Computed values

1. YAgS₂ (#12), (100) face, film 13.0 angstroms in thickness: r2SCAN+D3(BJ)-ATM+SOC (remark: doubtful: it includes the strain energy of another functional's geometry) specific surface energy 0.52 J/m^2
2. VMn₂Zn (#123), (110) face, film 8.2 angstroms in thickness: DFT (LDA) (remark: doubtful: it includes the strain energy of another functional's geometry) specific surface energy 3.00 J/m^2